Calculated properties

r2SCAN+rVV10 predicts that wurtzite AlN with Yb on 4.17% of the cation sites (stress-free, one quasi-random Al46Yb2N48 cell, single domain) (remark: this method missed its lab check) has a piezoelectric constant d33 of 6.0 pm/V, a piezoelectric constant d31 of -2.5 pm/V, a piezoelectric constant d15 of -2.8 pm/V and a piezoelectric constant d33,f of a clamped film (along c) of 4.45 pm/V.
r2SCAN+rVV10 gives polar orthorhombic (Pca21) HfO2 with Mo on 6.25% of the cation sites and compensating vacancies on 3.12% of the cation sites (stress-free, one quasi-random Hf29Mo2O64 cell, single domain, axis 1 the long one and 3 along the polarization as counted from fluorite) (remark: not checked against measurements) a piezoelectric constant d33 of -2.7 pm/V, a piezoelectric constant d31 of -6.2 pm/V, a piezoelectric constant d32 of -2.0 pm/V, a piezoelectric constant d15 of -4.0 pm/V, a piezoelectric constant d24 of 5.9 pm/V and a piezoelectric constant d33,f of a clamped film (along c) of -4.89 pm/V.
DFT-r2SCAN predicts that boron-doped wurtzite GaN (8.33% of cation sites) (0 GPa, Ga44B4N48 quasirandom supercell, single configuration, one polar domain) (remark: the same calculation in r2SCAN+rVV10 missed its lab check) has a piezoelectric constant d33 of 1.7 pm/V, a piezoelectric constant d31 of -1.0 pm/V, a piezoelectric constant d15 of -2.2 pm/V and a piezoelectric constant d33,f of a clamped film (along c) of 1.25 pm/V.
r2SCAN+rVV10 predicts that polar orthorhombic (Pca21) ZrO2 with Sc on 6.25% of the cation sites and compensating vacancies on 1.56% of the O sites (stress-free, one Zr30Sc2O63 SQS, monodomain, 1 = long axis, 3 = polarization direction with fluorite as the nonpolar reference) (remark: not checked against measurements) has a piezoelectric constant d33 of -2.2 pm/V, a piezoelectric constant d31 of -1.8 pm/V, a piezoelectric constant d32 of -3.1 pm/V, a piezoelectric constant d15 of -2.5 pm/V, a piezoelectric constant d24 of 8.9 pm/V and a piezoelectric constant d33,f of a clamped film (along c) of -3.77 pm/V.
DFT (LDA) gives wurtzite-type AlN with zinc substituted on 12.5% and hafnium on 12.5% of the cation sites (0 GPa, Al36Zn6Hf6N48 quasirandom supercell, single configuration, one polar domain) (remark: the same calculation in r2SCAN+rVV10 missed its lab check) a piezoelectric constant d33 of 14.9 pm/V, a piezoelectric constant d31 of -5.6 pm/V, a piezoelectric constant d15 of -3.3 pm/V and a piezoelectric constant d33,f of a clamped film (along c) of 9.33 pm/V.
DFT-r2SCAN predicts that HfO2:(In,Ta) in the polar Pca2₁ phase, on 3.12% and 3.12% of cation sites respectively (stress-free, one Hf30InTaO64 SQS, monodomain, 1 = long axis, 3 = polarization direction with fluorite as the nonpolar reference) (remark: not checked against measurements) has a piezoelectric constant d33 of -1.6 pm/V, a piezoelectric constant d31 of -4.3 pm/V, a piezoelectric constant d32 of -1.6 pm/V, a piezoelectric constant d15 of -3.4 pm/V, a piezoelectric constant d24 of 6.5 pm/V and a piezoelectric constant d33,f of a clamped film (along c) of -3.20 pm/V.
DFT (LDA) gives polar orthorhombic (Pca21) ZrO2 with Sn on 12.5% of the cation sites (stress-free, one Zr28Sn4O64 SQS, monodomain, 1 = long axis, 3 = polarization direction with fluorite as the nonpolar reference) (remark: not checked against measurements) a piezoelectric constant d33 of -4.4 pm/V, a piezoelectric constant d31 of -4.1 pm/V, a piezoelectric constant d32 of -2.2 pm/V, a piezoelectric constant d15 of -3.4 pm/V, a piezoelectric constant d24 of 6.7 pm/V and a piezoelectric constant d33,f of a clamped film (along c) of -6.26 pm/V.
DFT-r2SCAN predicts that wurtzite-type AlN with zinc substituted on 12.5% and tungsten on 4.17% of the cation sites (0 GPa, Al40Zn6W2N48 quasirandom supercell, single configuration, one polar domain) (remark: the same calculation in r2SCAN+rVV10 missed its lab check) has a piezoelectric constant d33 of 6.2 pm/V, a piezoelectric constant d31 of -2.4 pm/V, a piezoelectric constant d15 of -2.6 pm/V and a piezoelectric constant d33,f of a clamped film (along c) of 4.60 pm/V.
DFT (LDA) predicts that wurtzite AlN with Mg on 16.7% of the cation sites and Hf on 16.7% of the cation sites (stress-free, one quasi-random Al32Mg8Hf8N48 cell, single domain) (remark: the same calculation in r2SCAN+rVV10 missed its lab check) has a piezoelectric constant d33 of 20.8 pm/V, a piezoelectric constant d31 of -7.5 pm/V, a piezoelectric constant d15 of -3.3 pm/V and a piezoelectric constant d33,f of a clamped film (along c) of 11.94 pm/V.
DFT-r2SCAN gives polar orthorhombic (Pca21) Hf0.5Zr0.5O2 with Gd on 12.5% of the cation sites and compensating vacancies on 3.12% of the O sites (stress-free, one Hf14Zr14Gd4O62 SQS, monodomain, 1 = long axis, 3 = polarization direction with fluorite as the nonpolar reference) (remark: not checked against measurements) a piezoelectric constant d33 of -0.8 pm/V, a piezoelectric constant d31 of 1.0 pm/V, a piezoelectric constant d32 of -3.1 pm/V, a piezoelectric constant d15 of 2.9 pm/V, a piezoelectric constant d24 of 9.5 pm/V and a piezoelectric constant d33,f of a clamped film (along c) of -1.60 pm/V.
r2SCAN+rVV10 predicts that polar orthorhombic ZrO2 (space group Pca2_1) with 6.25% of the cations replaced by Ta and 3.12% of the anions replaced by N (stress-free, one Zr30Ta2O62N2 SQS, monodomain, 1 = long axis, 3 = polarization direction with fluorite as the nonpolar reference) (remark: not checked against measurements) has a piezoelectric constant d33 of -2.2 pm/V, a piezoelectric constant d31 of -3.4 pm/V, a piezoelectric constant d32 of -3.2 pm/V, a piezoelectric constant d15 of -3.7 pm/V, a piezoelectric constant d24 of 8.9 pm/V and a piezoelectric constant d33,f of a clamped film (along c) of -4.22 pm/V.
DFT-PBEsol predicts that wurtzite AlN with B on 25% of the cation sites, with the dopants filling adjacent basal planes in turn (stress-free, Al36B12N48 cell, single domain) (remark: the same calculation in r2SCAN+rVV10 missed its lab check) has a piezoelectric constant d33 of 5.1 pm/V, a piezoelectric constant d31 of -2.4 pm/V, a piezoelectric constant d15 of -4.0 pm/V and a piezoelectric constant d33,f of a clamped film (along c) of 3.72 pm/V.
DFT-HSE06 gives La–Si co-doped polar o-phase HfO2 (Pca2_1) with La on 6.25% and Si on 3.12% of cation sites, compensated by vacancies on 1.56% of O sites (stress-free, one Hf29La2SiO63 SQS, monodomain, 1 = long axis, 3 = polarization direction with fluorite as the nonpolar reference) (remark: not checked against measurements; a more distorted form of the stress-free polar phase is lower) a piezoelectric constant d33 of -1.5 pm/V, a piezoelectric constant d31 of -4.7 pm/V, a piezoelectric constant d32 of -1.2 pm/V, a piezoelectric constant d15 of -3.0 pm/V, a piezoelectric constant d24 of 7.4 pm/V and a piezoelectric constant d33,f of a clamped film (along c) of -3.20 pm/V.
DFT-HSE06 gives ZnO (wurtzite), Mg content 50% of all cation sites, Mg in alternate (0001) layers only (variable-cell relaxation to zero stress, Zn24Mg24O48 supercell, single-domain state) (remark: the same calculation in r2SCAN+rVV10 missed its lab check) a piezoelectric constant d33 of 14.2 pm/V, a piezoelectric constant d31 of -6.1 pm/V, a piezoelectric constant d15 of -8.4 pm/V and a piezoelectric constant d33,f of a clamped film (along c) of 7.73 pm/V.
DFT (LDA) gives polar orthorhombic (Pca21) Hf0.5Zr0.5O2 with Y on 12.5% of the cation sites and compensating vacancies on 3.12% of the O sites (stress-free, one Hf14Zr14Y4O62 SQS, monodomain, 1 = long axis, 3 = polarization direction with fluorite as the nonpolar reference) (remark: not checked against measurements; functionals disagree widely) a piezoelectric constant d33 of -1.9 pm/V and a piezoelectric constant d33,f of a clamped film (along c) of -1.76 pm/V.
DFT-r2SCAN predicts that wurtzite GaN with Be on 8.33% of the cation sites and Si on 8.33% of the cation sites (stress-free, one quasi-random Ga40Be4Si4N48 cell, single domain) (remark: the same calculation in r2SCAN+rVV10 missed its lab check) has a piezoelectric constant d33 of 2.0 pm/V, a piezoelectric constant d31 of -1.1 pm/V, a piezoelectric constant d15 of -2.2 pm/V and a piezoelectric constant d33,f of a clamped film (along c) of 1.44 pm/V.